MgHfPt2 (Cmcm) | DFT (r2SCAN) | nearest neighbours (Hf–Pt): 2.76 Å | nearest neighbours (Mg–Pt): 2.80 Å
Mg2Co5InB2 (P4/mbm) | DFT (r2SCAN) | mean Bader basin volume (Mg): 5.2 Å³ | mean Bader basin volume (Co): 14.0 Å³ | mean Bader basin volume (In): 17.1 Å³ | mean Bader basin volume (B): 8.7 Å³
LaIr3Pd2 (P6/mmm) | DFT (r2SCAN) | reflectance (450 nm): 60 % | reflectance (550 nm): 67 % | reflectance (633 nm): 65 % | reflectance (650 nm): 66 %
LiBa3US6 (R-3c) | r2SCAN+rVV10 | energy above hull: 0.0 meV/atom | cohesive energy: 5.12 eV/atom | density: 4.72 g/cm³ | formation energy with spin-orbit coupling: -2.146 eV/atom